{"formula": "gas-phase reaction PH2(OtBu) → PH + tBuOH", "xc": "PBE0-D3(BJ)", "remark": "not checked against measurements; the products need a change of spin", "ΔH‡ (298 K), one step [kJ mol⁻¹]": 251.6, "S_TS − S_reactants at 298 K and 1 bar, single step [J/(mol K)]": 7}
{"formula": "gas-phase reaction Al(EtCp)(CH3)2 → AlH(CH3)2 + cyclo[C(CHCH3)CHCHCHCH]", "xc": "r2SCAN-D4//PBE0-D3(BJ)", "remark": "the same calculation in ωB97M-V missed its lab check on main-group barriers; the saddle lies below the separated products; a bond opens before this saddle, over an unknown barrier", "enthalpy of activation at 298 K for a single step [kJ mol⁻¹]": 148.8}